Relaxed structures from a DFT study of S on C's site at the Lomer edge dislocation in C (Fd-3m)

They can include metastable forms and reference structures, such as a clean host or a free molecule. Learned potentials proposed many of the starting structures, and made any amorphous part.

The defect in the dipole's cell (C559S), relaxed in r2SCAN:
560
Lattice="12.608 -12.6352 -1.2587 12.6073 12.6352 1.2585 0 0 10.0687" pbc="T T T"
C 12.622 -11.269 0.001
C 13.989 -10.376 0
C 11.482 -10.332 0.002
C 12.908 -7.666 0
C 15.445 -7.681 -0.001
C 7.974 -7.579 -0.001
C 10.434 -7.638 -0.001
C 11.682 -6.762 0
C 14.185 -6.769 0
C 16.75 -6.77 -0.001
C 9.22 -6.749 -0.001
C 5.484 -4.237 0
C 7.959 -4.237 0
C 10.388 -4.137 0
C 12.846 -4.073 0.001
C 15.383 -4.032 0.003
C 17.997 -3.95 -0.002
C 20.662 -3.949 -0.002
C 6.722 -3.437 0
C 4.316 -3.308 0
C 9.127 -3.308 0
C 11.54 -3.192 0
C 14.03 -3.146 0.001
C 16.591 -3.074 0
C 22.068 -3.074 0
C 5.925 -0.849 0
C 7.519 -0.849 0
C 1.006 -0.468 0
C 3.508 -0.544 0
C 9.936 -0.544 0
C 12.438 -0.468 0
C 14.951 -0.416 0.002
C 23.708 -0.416 0.002
C 17.495 -0.294 -0.001
C 21.164 -0.293 -0.001
C 19.329 -3.006 0.071
C 12.481 -12.157 1.259
C 14.071 -9.481 1.258
C 11.566 -9.442 1.259
C 12.869 -8.562 1.259
C 15.415 -8.595 1.258
C 10.4 -8.508 1.258
C 6.722 -5.909 1.258
C 9.218 -5.901 1.258
C 11.679 -5.88 1.259
C 14.181 -5.862 1.259
C 16.745 -5.843 1.258
C 19.329 -5.831 1.256
C 5.471 -5.073 1.258
C 7.972 -5.073 1.258
C 10.428 -5.008 1.258
C 12.896 -4.969 1.259
C 15.429 -4.943 1.259
C 18.025 -4.89 1.259
C 6.722 -2.627 1.258
C 4.382 -2.441 1.259
C 9.062 -2.441 1.258
C 11.452 -2.298 1.259
C 13.951 -2.251 1.26
C 16.542 -2.18 1.261
C 22.117 -2.18 1.261
C 19.33 -2.066 1.282
C 5.638 -1.677 1.258
C 7.805 -1.676 1.258
C 3.324 -1.433 1.259
C 10.119 -1.433 1.259
C 12.584 -1.357 1.259
C 15.104 -1.303 1.26
C 23.554 -1.303 1.26
C 17.712 -1.179 1.255
C 20.947 -1.179 1.255
C 5.174 1.194 1.258
C 8.27 1.194 1.258
C 2.544 1.315 1.258
C 10.899 1.315 1.258
C 13.429 1.366 1.259
C 15.897 1.441 1.261
C 22.761 1.441 1.261
C 18.24 1.656 1.252
C 20.419 1.656 1.252
C 6.721 2.081 1.258
C 3.981 2.191 1.258
C 9.462 2.191 1.258
C 12.062 2.259 1.259
C 14.57 2.303 1.261
C 16.978 2.428 1.257
C 21.681 2.429 1.256
C 19.329 2.605 1.252
C 5.426 4.918 1.257
C 8.016 4.918 1.257
C 10.606 4.954 1.258
C 13.143 4.969 1.258
C 15.617 4.998 1.258
C 18.077 5.056 1.257
C 6.721 5.864 1.257
C 9.301 5.865 1.258
C 11.866 5.866 1.258
C 14.369 5.873 1.258
C 16.831 5.887 1.258
C 19.329 5.891 1.258
C 15.663 8.498 1.259
C 10.668 8.603 1.262
C 13.205 8.563 1.26
C 14.511 9.443 1.259
C 12.021 9.489 1.26
C 12.619 -11.27 2.516
C 13.988 -10.376 2.516
C 11.478 -10.334 2.517
C 12.908 -7.666 2.517
C 15.446 -7.682 2.516
C 7.973 -7.58 2.517
C 10.433 -7.638 2.517
C 11.682 -6.762 2.517
C 14.185 -6.769 2.517
C 16.75 -6.773 2.516
C 9.219 -6.749 2.517
C 5.483 -4.236 2.517
C 7.96 -4.236 2.517
C 10.391 -4.137 2.517
C 12.853 -4.072 2.517
C 15.397 -4.031 2.518
C 18.007 -3.959 2.518
C 20.652 -3.959 2.518
C 6.722 -3.437 2.517
C 4.314 -3.308 2.517
C 9.129 -3.308 2.517
C 11.546 -3.192 2.517
C 14.046 -3.147 2.517
C 16.627 -3.083 2.518
C 22.031 -3.083 2.518
C 19.329 -2.984 2.529
C 5.924 -0.849 2.517
C 7.519 -0.849 2.517
C 0.997 -0.47 2.517
C 3.504 -0.544 2.517
C 9.939 -0.544 2.517
C 12.447 -0.47 2.517
C 14.975 -0.42 2.518
C 23.683 -0.42 2.518
C 17.581 -0.311 2.517
C 21.078 -0.311 2.517
C 5.005 0.314 2.517
C 8.438 0.314 2.517
C 2.403 0.429 2.517
C 11.04 0.429 2.517
C 13.57 0.478 2.518
C 16.08 0.55 2.518
C 22.578 0.551 2.518
C 18.523 0.834 2.514
C 20.135 0.834 2.514
C 6.721 3.008 2.516
C 4.046 3.097 2.516
C 9.397 3.096 2.516
C 11.98 3.154 2.517
C 14.485 3.193 2.517
C 16.916 3.295 2.516
C 21.743 3.295 2.516
C 19.329 3.417 2.514
C 5.41 3.982 2.516
C 8.032 3.982 2.516
C 10.636 4.04 2.516
C 13.182 4.074 2.517
C 15.652 4.127 2.516
C 18.089 4.219 2.515
C 20.569 4.219 2.515
C 16.833 6.734 2.517
C 9.306 6.792 2.516
C 11.87 6.773 2.518
C 14.372 6.756 2.517
C 15.623 7.627 2.517
C 8.026 7.746 2.518
C 10.622 7.692 2.518
C 13.155 7.666 2.518
C 14.599 10.337 2.517
C 12.1 10.384 2.519
C 13.467 11.278 2.518
C 12.481 -12.157 3.774
C 14.071 -9.481 3.775
C 11.566 -9.442 3.774
C 12.869 -8.562 3.774
C 15.415 -8.596 3.775
C 10.4 -8.508 3.775
C 6.722 -5.908 3.775
C 9.219 -5.901 3.775
C 11.68 -5.879 3.775
C 14.183 -5.862 3.775
C 16.747 -5.845 3.775
C 19.329 -5.834 3.775
C 5.471 -5.073 3.775
C 7.973 -5.073 3.775
C 10.429 -5.008 3.775
C 12.898 -4.969 3.775
C 15.434 -4.943 3.775
C 18.028 -4.894 3.775
C 6.722 -2.627 3.775
C 4.381 -2.441 3.775
C 9.063 -2.441 3.775
C 11.456 -2.298 3.775
C 13.961 -2.252 3.775
C 16.562 -2.181 3.775
C 22.097 -2.181 3.775
C 19.33 -2.067 3.775
C 5.638 -1.676 3.775
C 7.806 -1.676 3.775
C 3.322 -1.433 3.775
C 10.121 -1.433 3.775
C 12.589 -1.358 3.775
C 15.118 -1.305 3.775
C 23.54 -1.305 3.775
C 17.749 -1.185 3.775
C 20.909 -1.186 3.775
C 5.173 1.194 3.775
C 8.27 1.194 3.775
C 2.543 1.315 3.775
C 10.901 1.315 3.775
C 13.433 1.365 3.775
C 15.908 1.435 3.775
C 22.751 1.435 3.775
C 18.241 1.662 3.775
C 20.417 1.662 3.775
C 6.721 2.082 3.775
C 3.981 2.191 3.775
C 9.462 2.191 3.775
C 12.063 2.259 3.775
C 14.573 2.301 3.775
C 16.98 2.43 3.775
C 21.678 2.43 3.775
C 19.329 2.61 3.775
C 5.427 4.917 3.774
C 8.016 4.916 3.775
C 10.605 4.953 3.775
C 13.143 4.969 3.775
C 15.618 4.997 3.775
C 18.078 5.055 3.775
C 6.721 5.862 3.775
C 9.301 5.862 3.775
C 11.866 5.866 3.775
C 14.369 5.873 3.775
C 16.832 5.886 3.775
C 19.329 5.89 3.775
C 15.66 8.499 3.775
C 10.654 8.604 3.776
C 13.198 8.563 3.776
C 14.504 9.443 3.776
C 12.005 9.488 3.776
C 12.622 -11.269 5.032
C 13.989 -10.376 5.033
C 11.482 -10.332 5.031
C 12.908 -7.667 5.033
C 15.446 -7.683 5.034
C 7.974 -7.579 5.034
C 10.434 -7.638 5.034
C 11.682 -6.762 5.033
C 14.185 -6.77 5.033
C 16.75 -6.773 5.034
C 9.22 -6.749 5.034
C 5.483 -4.236 5.034
C 7.96 -4.236 5.034
C 10.391 -4.137 5.033
C 12.853 -4.072 5.033
C 15.397 -4.031 5.032
C 18.007 -3.959 5.032
C 20.652 -3.959 5.032
C 6.722 -3.437 5.034
C 4.314 -3.308 5.034
C 9.129 -3.308 5.033
C 11.546 -3.192 5.033
C 14.046 -3.147 5.033
C 16.628 -3.083 5.032
C 22.031 -3.083 5.032
C 19.33 -2.984 5.021
C 5.924 -0.849 5.034
C 7.519 -0.849 5.033
C 0.997 -0.47 5.033
C 3.504 -0.544 5.033
C 9.939 -0.544 5.033
C 12.447 -0.47 5.033
C 14.975 -0.42 5.032
C 23.683 -0.42 5.032
C 17.581 -0.311 5.033
C 21.078 -0.311 5.033
C 5.005 0.314 5.034
C 8.438 0.314 5.034
C 2.403 0.429 5.033
C 11.04 0.429 5.033
C 13.57 0.478 5.033
C 16.08 0.55 5.032
C 22.578 0.55 5.032
C 18.523 0.834 5.036
C 20.135 0.834 5.036
C 6.721 3.008 5.034
C 4.046 3.096 5.034
C 9.397 3.096 5.034
C 11.98 3.154 5.033
C 14.485 3.193 5.033
C 16.916 3.295 5.034
C 21.743 3.295 5.034
C 19.329 3.417 5.036
C 5.411 3.982 5.034
C 8.032 3.981 5.034
C 10.636 4.04 5.034
C 13.182 4.073 5.033
C 15.652 4.127 5.034
C 18.089 4.219 5.035
C 20.569 4.219 5.035
C 16.832 6.734 5.034
C 9.304 6.79 5.034
C 11.868 6.773 5.034
C 14.371 6.756 5.034
C 15.622 7.628 5.034
C 8.023 7.742 5.034
C 10.617 7.692 5.034
C 13.153 7.666 5.034
C 14.595 10.337 5.034
C 12.09 10.383 5.034
C 13.461 11.277 5.034
C 12.489 -12.157 6.29
C 14.071 -9.481 6.292
C 11.566 -9.442 6.292
C 12.87 -8.562 6.292
C 15.415 -8.595 6.292
C 10.4 -8.508 6.292
C 6.722 -5.908 6.292
C 9.219 -5.901 6.292
C 11.679 -5.88 6.291
C 14.181 -5.863 6.291
C 16.745 -5.843 6.292
C 19.329 -5.831 6.294
C 5.471 -5.073 6.292
C 7.972 -5.073 6.292
C 10.428 -5.008 6.292
C 12.896 -4.969 6.291
C 15.429 -4.943 6.291
C 18.025 -4.89 6.291
C 6.722 -2.627 6.292
C 4.382 -2.441 6.292
C 9.062 -2.441 6.292
C 11.452 -2.298 6.291
C 13.951 -2.251 6.29
C 16.542 -2.18 6.289
C 22.117 -2.18 6.289
C 19.33 -2.066 6.268
C 5.638 -1.677 6.292
C 7.805 -1.676 6.292
C 3.324 -1.433 6.292
C 10.119 -1.433 6.292
C 12.584 -1.357 6.291
C 15.104 -1.303 6.29
C 23.554 -1.303 6.29
C 17.712 -1.179 6.295
C 20.947 -1.179 6.295
C 5.174 1.194 6.292
C 8.269 1.194 6.292
C 2.544 1.315 6.292
C 10.899 1.315 6.292
C 13.429 1.366 6.291
C 15.897 1.441 6.289
C 22.761 1.441 6.289
C 18.24 1.656 6.298
C 20.419 1.656 6.298
C 6.721 2.081 6.292
C 3.981 2.19 6.292
C 9.462 2.19 6.292
C 12.062 2.259 6.292
C 14.57 2.303 6.289
C 16.978 2.428 6.294
C 21.68 2.428 6.294
C 19.329 2.605 6.298
C 5.427 4.916 6.293
C 8.016 4.916 6.293
C 10.605 4.952 6.292
C 13.143 4.969 6.292
C 15.617 4.997 6.292
C 18.077 5.056 6.293
C 6.721 5.862 6.293
C 9.301 5.862 6.292
C 11.866 5.865 6.292
C 14.369 5.873 6.292
C 16.831 5.886 6.292
C 19.329 5.891 6.292
C 15.66 8.499 6.292
C 10.654 8.604 6.291
C 13.198 8.563 6.291
C 14.504 9.443 6.292
C 12.005 9.488 6.291
C 12.846 -4.073 7.549
C 15.383 -4.032 7.547
C 14.03 -3.146 7.549
C 19.329 -3.006 7.479
C 1.006 -0.468 7.55
C 12.438 -0.468 7.55
C 14.951 -0.416 7.548
C 23.708 -0.416 7.548
C 13.563 0.478 7.549
C 16.06 0.559 7.54
C 22.598 0.559 7.54
C 11.87 6.773 7.549
C 14.372 6.756 7.55
C 8.026 7.746 7.55
C 10.622 7.692 7.549
C 13.155 7.666 7.55
C 14.599 10.337 7.55
C 12.1 10.384 7.549
C 13.467 11.278 7.549
C 12.623 -11.269 7.551
C 13.99 -10.377 7.551
C 11.482 -10.334 7.551
C 12.908 -7.666 7.551
C 15.445 -7.682 7.551
C 7.974 -7.579 7.551
C 10.434 -7.637 7.551
C 11.682 -6.762 7.551
C 14.185 -6.769 7.551
C 16.75 -6.771 7.551
C 9.22 -6.748 7.551
C 5.484 -4.237 7.551
C 7.959 -4.237 7.551
C 10.388 -4.137 7.55
C 17.997 -3.949 7.552
C 20.662 -3.95 7.552
C 6.722 -3.437 7.551
C 4.316 -3.308 7.551
C 9.127 -3.308 7.55
C 11.54 -3.192 7.55
C 16.591 -3.074 7.55
C 22.068 -3.074 7.55
C 5.925 -0.849 7.551
C 7.519 -0.849 7.551
C 3.508 -0.544 7.551
C 9.936 -0.543 7.55
C 17.495 -0.294 7.551
C 21.164 -0.293 7.551
C 5.006 0.314 7.551
C 8.437 0.314 7.551
C 2.406 0.429 7.55
C 11.037 0.429 7.55
C 18.51 0.82 7.561
C 20.148 0.82 7.561
C 6.721 3.008 7.551
C 4.046 3.096 7.551
C 9.397 3.096 7.551
C 11.98 3.154 7.551
C 14.485 3.193 7.55
C 16.914 3.296 7.551
C 21.744 3.296 7.551
C 19.329 3.418 7.552
C 5.41 3.982 7.551
C 8.032 3.982 7.551
C 10.636 4.04 7.551
C 13.181 4.073 7.551
C 15.651 4.128 7.551
C 18.089 4.22 7.551
C 20.57 4.22 7.551
C 16.832 6.734 7.55
C 9.306 6.792 7.551
C 15.623 7.628 7.55
C 12.489 -12.157 8.811
C 14.071 -9.481 8.81
C 11.566 -9.442 8.81
C 12.87 -8.562 8.81
C 15.415 -8.595 8.809
C 10.4 -8.508 8.809
C 6.722 -5.908 8.809
C 9.218 -5.901 8.809
C 11.679 -5.879 8.809
C 14.18 -5.861 8.809
C 16.745 -5.839 8.809
C 19.329 -5.828 8.809
C 5.471 -5.073 8.809
C 7.972 -5.073 8.809
C 10.427 -5.007 8.809
C 12.895 -4.968 8.809
C 15.428 -4.94 8.809
C 18.029 -4.882 8.809
C 6.722 -2.628 8.809
C 4.385 -2.441 8.81
C 9.059 -2.441 8.809
C 11.44 -2.297 8.809
C 13.912 -2.248 8.809
C 16.421 -2.167 8.809
C 22.238 -2.167 8.809
S 19.329 -1.762 8.81
C 5.639 -1.677 8.809
C 7.804 -1.677 8.809
C 3.33 -1.434 8.81
C 10.114 -1.433 8.809
C 12.567 -1.359 8.809
C 15.05 -1.313 8.809
C 23.609 -1.313 8.809
C 17.466 -1.159 8.809
C 21.192 -1.159 8.809
C 5.174 1.194 8.81
C 8.269 1.193 8.81
C 2.545 1.315 8.81
C 10.898 1.315 8.81
C 13.428 1.366 8.809
C 15.897 1.44 8.809
C 22.761 1.441 8.809
C 18.24 1.658 8.809
C 20.419 1.658 8.809
C 6.721 2.081 8.81
C 3.981 2.19 8.81
C 9.462 2.19 8.81
C 12.061 2.259 8.81
C 14.57 2.302 8.809
C 16.977 2.429 8.809
C 21.682 2.429 8.809
C 19.329 2.607 8.809
C 5.427 4.918 8.81
C 8.016 4.918 8.81
C 10.606 4.954 8.81
C 13.143 4.969 8.809
C 15.617 4.998 8.809
C 18.077 5.057 8.809
C 6.721 5.864 8.81
C 9.301 5.865 8.81
C 11.866 5.866 8.809
C 14.369 5.873 8.809
C 16.831 5.887 8.809
C 19.329 5.891 8.809
C 15.663 8.498 8.809
C 10.668 8.603 8.805
C 13.205 8.563 8.807
C 14.511 9.443 8.809
C 12.021 9.489 8.808
C 5.006 0.314 10.068
C 8.438 0.314 10.068
C 2.406 0.429 10.069
C 11.037 0.429 10.069
C 13.563 0.478 10.07
C 16.06 0.559 10.079
C 22.598 0.559 10.079
C 18.51 0.82 10.057
C 20.148 0.82 10.057
C 6.721 3.008 10.068
C 4.046 3.097 10.068
C 9.397 3.096 10.068
C 11.98 3.154 10.068
C 14.485 3.193 10.069
C 16.914 3.296 10.068
C 21.744 3.296 10.068
C 19.329 3.418 10.066
C 5.41 3.982 10.068
C 8.032 3.982 10.068
C 10.636 4.04 10.068
C 13.181 4.073 10.068
C 15.651 4.128 10.068
C 18.089 4.22 10.067
C 20.57 4.22 10.067
C 16.833 6.734 10.068
C 9.306 6.796 10.068
C 11.871 6.774 10.068
C 14.372 6.756 10.068
C 15.624 7.628 10.068
C 10.623 7.695 10.068
C 13.156 7.667 10.068
C 8.022 7.753 10.068
C 14.61 10.338 10.068
C 12.139 10.387 10.068
C 13.483 11.276 10.068
